DFT results

| Compound | System | Functional | Remark | Result |
|---|---|---|---|---|
| reaction Ru(acac)2(CO)2* → Ru(acac)(CO)2* + acac* on Ru(0001) precovered with 12.6 Si per nm² | 1.59 nm² cell, acac: acetylacetonate | rev-vdW-DF2 | this method missed its lab check on clean surfaces' barriers; the surface itself rearranges; an adsorbed state may be short-lived; the layer has a lower arrangement that the search missed; the search may have missed a lower arrangement of the layer; the path may rise further; only an estimate, as no saddle converged | activation barrier from the adsorbed reactant 0.84 eV |
| reaction N2H4* → 2 NH2* on Rh(211) precovered with 1.7 hfac per nm² | 1.78 nm² cell, hfac: hexafluoroacetylacetonate | r²SCAN+rVV10//rev-vdW-DF2 | the same calculation in rev-vdW-DF2 missed its lab check on clean surfaces' barriers; the layer rearranges into a higher form than its reference, and a lower one may exist; the layer has a lower arrangement that the search missed; the search may have missed a lower arrangement of the layer; the slab's lower magnetic state isn't used | activation barrier from the adsorbed reactant 0.74 eV |
| reaction Ir(Me-amd)(CO)2* → Ir(Me-amd)(CO)* + CO* on Ir(111) precovered with 5.6 CO per nm² | 1.61 nm² cell, Me-amd: N,N'-dimethylacetamidinate | rev-vdW-DF2 | this method missed its lab check on clean surfaces' barriers; the barrier may be too high, as the path starts above the reactants' lowest state | activation barrier from the adsorbed reactant 0.33 eV; energy of the transition state relative to the gas-phase reactant -2.23 eV; energy of the transition state less that on the clean surface, both relative to the gas 1.09 eV |
| the reaction MoF5* → MoF4* + F* on Mo(110) precovered with 14.3 Zn per nm² | 1.12 nm² cell | RPBE//rev-vdW-DF2 | the barrier may be too high, as the path starts above the reactants' lowest state | activation barrier from the adsorbed reactant 0.04 eV; energy of the transition state relative to the gas-phase reactant 0.06 eV; energy of the transition state less that on the clean surface, both relative to the gas 2.55 eV |